1. additional Ar atom in a-Ta₂N, in one cell, at the most stable site, with nearby atoms N 2.71, N 2.72, Ta 2.74, N 2.81, Ta 2.82, Ta 2.86, N 2.92, N 2.97, Ta 3.17, Ta 3.30, Ta 3.38, Ta 3.47 Å away: r2SCAN meta-GGA (remark: a learned potential made the glass) wavenumber of the lowest of three localised argon modes in a rigid host 133 1/cm, ν2 of Ar (fixed host, ν1 ≤ ν2 ≤ ν3) 189 1/cm, Ar vibrational frequency (frozen host, highest of three modes) 226 1/cm